Within DFT (r2SCAN), the Ca-Pd-Pt-Al compound CaPdPtAl5 [#44] is found to have a volume of 18.2 Å³/atom. Within r2SCAN+rVV10, the bismuth aluminum sulfide BiAlS3 [#14] is found to have a shear modulus of 19.5 GPa, a Young's modulus of 47.6 GPa, a Poisson ratio of 0.22, a density of 4.67 g/cm³, a hydrostatic bulk modulus of 26.1 GPa and a universal anisotropy index of 1.3. the La-Zn-Sn compound La2ZnSn [#225] was studied in DFT (r2SCAN), where its formation energy equals -0.60 eV/atom. Within DFT (r2SCAN), the indium phosphide InP3 [#166] is found to have a plasma frequency of 1.72 eV, a rms Fermi velocity of 4.68 ×10⁵ m/s, a resistivity times mean free path of 92.2 ×10⁻¹⁶ Ω m², a lowest plasma frequency of 1.71 eV, a highest plasma frequency of 1.72 eV and a resistivity times mean free path along best axis of 89.9 ×10⁻¹⁶ Ω m². the Pd-Au-Zn compound PdAu2Zn2 [#166] was studied in DFT (r2SCAN), where its states at the Fermi level per eV per atom of its element (Pd 4d) equals 0.14, its states at the Fermi level per eV per atom of its element (Au 5d) equals 0.048 and its states at the Fermi level per eV per atom of its element (Zn 3d) equals 0.006. Sr2Zn2Sb3 [C2/m] was studied in r2SCAN + spin-orbit coupling, where its valence spin splitting equals 0.00 meV, its valence spin splitting coefficient α equals 0.00 eV Å, its conduction spin splitting equals 0.00 meV and its conduction spin splitting coefficient α equals 0.00 eV Å. Within DFT (r2SCAN), Al2CO [#115] is found to have a hole mass (in the ab plane) of 0.52 m_e and a hole mass (along c) of 7.2 m_e. the cesium iron palladium chloride CsFe2PdCl8 [#12] was studied in r2SCAN+U+rVV10 shifted to the HSE06 gap, where its refractive index at 589 nm (along b) equals 0.34, its refractive index at 589 nm (at 7° from a) equals 2.14 and its refractive index at 589 nm (nearly perpendicular to the ab plane) equals 1.99. Within DFT (r2SCAN), the Mg-Hf-Pd compound MgHf2Pd9 [#123] is found to have an interband ε2 (0.5 eV) of 39, an interband ε2 (0.75 eV) of 12, an interband ε2 (1 eV) of 7.3, an interband ε2 (1.25 eV) of 7.9, an interband ε2 (1.5 eV) of 14 and an interband ε2 (2 eV) of 33. C12H32CuLi2O18 [P1] was studied in r2SCAN+rVV10, where its electrons per atom (filled shells, Cu 3d) equals 9.3, its band centre from the valence band top (filled shells, Cu 3d) equals -2.01 eV, its electrons per atom (filled shells, H 1s) equals 0.5, its band centre from the valence band top (filled shells, H 1s) equals -7.00 eV, its electrons per atom (filled shells, C 2p) equals 2.4 and its band centre from the valence band top (filled shells, C 2p) equals -6.33 eV. the rubidium copper chloride RbCuCl3 [#60] was studied in r2SCAN+U+rVV10, where its mean Bader basin volume (Rb) equals 27.4 Å³, its mean Bader basin volume (Cu) equals 10.5 Å³ and its mean Bader basin volume (Cl) equals 28.5 Å³. Within r2SCAN+U, LiV(PO4)F [#2] is found to have a formation energy of -2.74 eV/atom. Cs2LiRuI6 [P-3m1] was studied in r2SCAN+rVV10, where its volume equals 37.7 Å³/atom. C7H10CuF6NS2 [#15] was studied in r2SCAN+rVV10, where its volume equals 10.6 Å³/atom. jadarite (NaLiHSiB3O8) was studied in hybrid DFT (HSE06), where its calculated band gap equals 7.22 eV. Within hybrid DFT (HSE06), the gadolinium ruthenium oxide GdRuO4 [#15] is found to have a calculated band gap of 2.20 eV.